Simulation summary

We ran r2SCAN ΔSCF on r2SCAN+rVV10 geometries on a surface Al atom (bonded to 3 O, and to C of the adsorbate; 0.4 Å above the adsorbate-free surface's top heavy atom) beside intact adsorbed ZnEt2 on bare α-Al2O3(0001) (coverage 0.73 per nm²) (remark: its lab check passed, but had no case like this; at best metastable, as a reacted form is lower) and found that its Al 2p3/2 relative binding energy (substrate line set to zero) is -0.11 eV, its initial-state contribution to the Al 2p3/2 core-level shift relative to the substrate peak is -0.29 eV and its Al 2p3/2 final-state shift vs. the substrate line is 0.18 eV.